First-principles data

PBEsol+SOC predicts that Sr<sub>2</sub>Pt<sub>2</sub>Cu (Immm) has an energy below which phonons contribute half of the electrical resistivity at 77 K of 9.7 meV. r²SCAN gives YAuAl<sub>3</sub> (I4mm) an energy below which phonons contribute half of the electrical resistivity at 77 K of 10 meV. r²SCAN predicts that CaAuSn (Imm2) has an energy below which phonons contribute half of the electrical resistivity at 77 K of 7.5 meV. r²SCAN predicts that ScRhSb (F-43m) has an energy below which phonons contribute half of the electrical resistivity at 77 K of 16 meV. r²SCAN gives MgCu2-type BaPt<sub>2</sub> an energy below which phonons contribute half of the electrical resistivity at 77 K of 9.7 meV. r²SCAN gives ZrTa3C4 (Pm-3m) an energy below which phonons contribute half of the electrical resistivity at 77 K of 12 meV. r²SCAN gives InTi<sub>4</sub>N<sub>3</sub> (P6<sub>3</sub>/mmc) an energy below which phonons contribute half of the electrical resistivity at 77 K of 26 meV. PBEsol+SOC predicts that MgAgAu2 (I4/mmm) has an energy below which phonons contribute half of the electrical resistivity at 77 K of 8.4 meV.